Computed values

When an interstitial H atom near the interface of a HfSiO$_{4}$ layer on Si(001) (7.9 Å into the Si from interface 2, the lower (001) face of Si against HfSiO4, bonded to 2 Si at charge +1, bonded to 1 Si at charge -1, Fermi level at the VBM of Si, against H2 molecules) is calculated with r2SCAN meta-GGA (remark: one site in one model; not checked against measurements), the formation energy of the +1 charge state is 1.06 eV, the formation energy of the 0 charge state is 1.59 eV and the formation energy of the -1 charge state is 2.17 eV.

When cobalt substituting for silicon in TiSi (Pnma) (element-rich limits at μ$_{i}$ = μ$_{i}$(pure element) or where a vacancy formation energy reaches zero, other compounds neglected) is calculated with RPBE on r2SCAN geometries (remark: not checked against measurements), the solution energy of Co under Ti-rich conditions, relative to bulk Co is -0.45 eV and the solution energy of Co under Si-rich conditions, relative to bulk Co is 1.03 eV.

We ran transition-state theory on HSE06-D3(BJ)//r2SCAN+rVV10 on the reaction Si3H8(g) → Si3H7* + H* (dissociative adsorption) at neighbouring atoms of two dimers in one row (bare Si and bare Si) on otherwise H-saturated Si(001)(2×1) (2.36 nm² slab cell) (remark: r2SCAN+rVV10 missed its lab check on barriers) and found that its log10 of the reaction rate per free site in s⁻¹ from the gas at 1 Torr and 600 °C is 3.9, its log10 of the reaction rate per free site in s⁻¹ from the gas at 1 Torr and 800 °C is 3.3, its log10 of the reaction rate per free site in s⁻¹ from the gas at 1 Torr and 1000 °C is 2.9, its log₁₀ of the first-order rate constant for reaction from the adsorbed state, in s⁻¹, at 400 °C is 11.1, its log₁₀ of the first-order rate constant for reaction from the adsorbed state, in s⁻¹, at 600 °C is 11.4 and its log₁₀ of the first-order rate constant for reaction from the adsorbed state, in s⁻¹, at 800 °C is 11.6.

When a near-interface interstitial O atom in the Al$_{2}$O$_{3}$-on-GaN(0001) stack (2.2 Å into the GaN from interface 1, the Ga face, (0001), of GaN against Al2O3, bonded to 4 Ga at charge +2, bonded to 3 Ga at charge -2) is calculated with TASK (remark: one site in one model; a metastable level in HSE06; the same calculation in HSE06 missed its lab check), the thermodynamic charge transition level ε(0/-1) referenced to the GaN valence band maximum is 2.72 eV.

When the loss of one H atom from adsorbed C$_{2}$H$_{4}$ to the Al/Ru-terminated RuAl(110) surface, leaving CH$_{2}$CH* and H* is calculated with rev-vdW-DF2 (remark: not checked against measurements), the ΔE$_{rxn}$ (species adsorbed separately) is -0.19 eV.

We ran RPBE on H diffusion along the Ir(111)/N-terminated WC-type TaN(0001) coincidence interface (16:13 heterointerface supercell, azimuthal angle 13.9°, misfit strain of 2.7% and 2.7% accommodated in TaN) (remark: the same calculation in r2SCAN missed its lab check; an idealized interface) and found that its substitutional hydrogen energy relative to the most stable hydrogen state there is 0.00 eV and its ΔE(H_i) relative to the most stable H state there is 0.52 eV.

When the reaction MoO(acac)2(OH)* → MoO2(acac)2* + H* on Mo(111) (acac: acetylacetonate) is calculated with rev-vdW-DF2 (remark: this method puts whole depositions too far uphill; close to its periodic image, so may depend on the cell's size), the ΔE$_{rxn}$ (species adsorbed separately) is 0.38 eV.

We ran r2SCAN meta-GGA on zinc substituting for aluminum in cubic AlAs (most stable geometry for each charge state) (remark: not checked against measurements) and found that its lowest eigenvalue of the elastic dipole tensor in charge state 0 (positive for lattice expansion) is -4.5 eV, its intermediate eigenvalue of the elastic dipole tensor in charge state 0 (positive for lattice expansion) is 2.1 eV and its P$_{1}$ in the 0 charge state (elastic dipole principal values ordered P$_{1}$ ≥ P$_{2}$ ≥ P$_{3}$, positive for dilatation of the crystal) is 2.1 eV.

We ran HSE06 hybrid DFT on O vacancy with added F near the amorphous HfO$_{2}$/amorphous InGa$_{3}$Zn$_{2}$O$_{8}$ interface (depth in a-InGa$_{3}$Zn$_{2}$O$_{8}$ = 0.7 Å, relative to interface 1) (remark: one site in one model; a nearby site is lower; a lower state of another sort isn't counted; a lower structure may be missing; not checked against measurements) and found that its F binding energy relative to interstitial F 5.4 Å into a-InGa$_{3}$Zn$_{2}$O$_{8}$, positive if bound, E$_{F}$ at the VBM of a-InGa$_{3}$Zn$_{2}$O$_{8}$ is 1.18 eV and its E$_{b}$(F) referenced to F interstitial 5.4 Å inside a-InGa$_{3}$Zn$_{2}$O$_{8}$, bound > 0, E$_{F}$ = midgap of a-InGa$_{3}$Zn$_{2}$O$_{8}$ is 1.18 eV.

We ran r2SCAN+rVV10 on a 6-atom Pd cluster on hydroxylated monoclinic HfO$_{2}$($\bar{1}$11), with 2.3 terminal OH and 2.3 bridging OH per nm² (putative global minimum, unreacted with the surface) (remark: this method missed its lab check; this method wrongly makes the bulk metal magnetic) and found that its ΔE per atom relative to bulk metal is 1.46 eV.

We ran HSE06 hybrid DFT on a near-interface V_As plus F for Al$_{2}$O$_{3}$ on In-terminated InAs(001) (2.0 Å into InAs from interface 1 (cation-terminated top (001) face of InAs, in contact with Al$_{2}$O$_{3}$)) (remark: one site in one model; includes a wider rearrangement of the stack; the defect moves or rebonds away from this site; not checked against measurements) and found that its energy gain on capture of a free F atom (positive if bound) without change of the charge state 0 is 4.22 eV.

We ran optB88-vdW on rev-vdW-DF2 geometries on an ordered monolayer of the amine C8H19N (R-NH2 → RNH2*, R = octyl) on clean silver (111) surface (molecular coverage 4.63 nm⁻², 1 per periodic cell) (remark: not checked against measurements; noisy by about 0.05 eV) and found that its work function of the surface without the monolayer is 4.78 eV.

When KTaO$_{3}$ perovskite ((110) film, biaxial in-plane strain of -2%, Amm2 symmetry, pseudocubic axes a ≤ b, single ferroelectric domain at 0 K, constant strain) is calculated with DFT (PBEsol) (remark: the same calculation in r2SCAN+rVV10 missed its lab check; functionals disagree on whether it's polar; seems to include a switch that may be irreversible; the cell is polar, so this may be a frozen ferroelectric's response; the soft mode is very sensitive to the pseudopotentials), the out-of-plane dielectric constant between fields of ±1 MV/cm is 226, the induced polarization along the film normal at E = 1 MV/cm (stiffer bias polarity) is 14.93 μC/cm² and the out-of-plane energy storage density at 1 MV/cm (stiffer polarity) is 4.83 J/cm³.

We ran HSE06 hybrid DFT on Be on Si's site next to Ga on Si's site in 4H-SiC (P63mc) (4H polytype, charge 0, spin 1/2, on the hexagonal site of Si and the hexagonal site of Si, about C1 symmetry, nucleus: Be with 3 C at 1.78 to 1.89 Å, part of the defect, 1.89 Å from the atom with the most spin) (remark: not fully relaxed; probably depends on the cell's size) and found that its principal hyperfine value of Be-9, smallest in magnitude is -0.66 MHz, its intermediate-magnitude principal ⁹Be hyperfine value is 2.13 MHz and its principal ⁹Be hyperfine coupling largest in magnitude is 2.60 MHz.

We ran DFT (PBEsol) on the band of the Si-O stretch of OH bonded to Hf and Si (one mode per cell) at the reacting site after the step O-HfCl3* + MeNH2 → O-HfCl2(NHMe)* + HCl (earlier: HfCl4 binds at O-H and loses Cl as HCl) on α-cristobalite SiO$_{2}$(101) surface with 4.9 single silanol groups per nm² (lateral cell size 1.6 nm²) (remark: such values missed their lab check in r2SCAN+rVV10; another conformer than in r2SCAN+rVV10; the product may have lower forms) and found that its harm. freq. is 814 cm-1.

We ran r2SCAN+rVV10//rev-vdW-DF2 on the formation of Rh(CO)$_{2}$* and CH$_{2}$CHCH$_{2}$* from Rh(CH$_{2}$CHCH$_{2}$)(CO)$_{2}$* on rhodium (211) precovered with CO at an areal density of 7.5 × 10¹⁴ cm⁻² (simulation cell of 1.07 nm² in the surface plane) (remark: the same calculation in rev-vdW-DF2 missed its lab check on clean surfaces' barriers; the layer rearranges into a higher form than its reference, and a lower one may exist; the slab's lower magnetic state isn't used; it binds differently on the clean surface; the clean surface's value is doubtful) and found that its ΔE$_{a}$,app (covered − clean), with gas-phase reference states is 2.29 eV.

When thermal ALD of Ru on Ru(10$\bar{1}$5) from Ru(PhEt)(chd), then O$_{3}$, then H$_{2}$ (doses: 10 Pa for 2 s then 100 Pa for 10 s then 100 Pa for 10 s, with 5 s purges, PhEt: ethylbenzene, chd: 1,3-cyclohexadiene) is calculated with a mean-field microkinetic model on RPBE//rev-vdW-DF2 (worse than guessing on published processes) (remark: this model missed its lab check; every site acts as a step edge in the model; the precursor already loosens a ligand as it lands; the model has no sink for the precursor's carbon, so any that stays limits growth; self-limited growth; growth that counts as self-limited may still rise with the dose), the net Ru loading per cycle at T = 200 °C is 1.9 atoms/nm².

We ran rev-vdW-DF2//r2SCAN+rVV10 on Cl-substituted anatase TiO$_{2}$(001), with 3.1 O/nm² of the initially bare surface replaced by 2 Cl per O (lateral cell area of 1.28 nm²) (remark: a rebuilt layer, which a real surface needn't reach; the starting surface has a lower form) and found that its vacuum level shift relative to the unmodified surface, referenced to the electrostatic potential deep in the slab is 1.16 eV.

We ran DD-PBE0 on HSE06 geometries on Re on Si's site in zinc-blende SiGe (F-43m) (an ordered alloy, charge 0, spin 1/2, about D2d symmetry, nucleus: Re with 4 Ge at 2.42 to 2.43 Å, part of the defect and with the most spin) and found that its Voronoi spin population of the atom is 0.835 electrons.

We ran PBEsol ΔSCF on r2SCAN+rVV10 geometries on a Cl atom (in Cl3Mo; bonded to Mo) of the adsorbed product of the step MoCl4* → MoCl3* + Cl* (earlier: MoCl5 dissociates at its bond to Cl) on bare Ir(111) surface (adsorbed at a surface density of 0.98 × 10¹⁴ per cm²) (remark: not checked against measurements; the product may have lower forms; a charge-transfer final state, so the main line may lie higher) and found that its ΔBE(Cl 2p3/2) vs. Cl bonded to H in HCl(g) (adsorbate-free surface work function Φ added) is -4.23 eV.

When a free-standing (111) film of 5 cation layers cut from polar orthorhombic (Pca21) ZrO2 (polar axis c, with 1 HCl taken up on each face per 46 Å² cell) is calculated with LDA on r2SCAN+rVV10 geometries (remark: not checked against measurements; it may have no barrier to the lower form; sensitive to the arrangement of H; only metastable), the vacuum-level shift on going from the negatively to the positively polarised face is -1.23 eV.

When a C atom (in a molecule with no bond to the surface; bonded to 2 H and 2 C; one of 2 alike) of intact adsorbed butanal on hydroxylated (0001) surface of α-Al$_{2}$O$_{3}$ with a bridging OH density of 15.3 nm⁻² (adsorbed at a surface density of 0.73 × 10¹⁴ per cm²) is calculated with HSE06 ΔSCF on r2SCAN+rVV10 geometries, the C 1s binding energy (referenced to the vacuum level of the adsorbate-free surface, calibrated to one measured line) is 289.95 eV.

When gaseous Ni(OH)(dmamp) (name: (1-dimethylamino-2-methyl-2-propoxo)(hydroxo)nickel) is calculated with r2SCAN-D4//ωB97X-D3(BJ) (remark: not checked against measurements), the IE_v is 7.71 eV, the adiabatic ionization energy is 7.30 eV, the EA_v is 0.23 eV, the adiabatic electron affinity is 0.47 eV and the anion vertical electron detachment energy (VEDE) is 1.00 eV.

We ran PBEsol on HSE06 geometries on a complex of fluorine substituting for nitrogen and iron substituting for gallium in wurtzite GaN (P6$_{3}$mc) (charge +1, spin 2, about Cs symmetry, nucleus: Ga with 4 N at 1.92 to 1.96 Å, 3.21 Å from the atom with the most spin, mean of 2 alike) (remark: the isotropic part lacks core polarization) and found that its gallium-69 contact hyperfine constant is 15.9 MHz and its Ga-69 dipolar hyperfine constant A$_{dip}$ (A∥ = A$_{iso}$ + 2A_dip) is 1.46 MHz.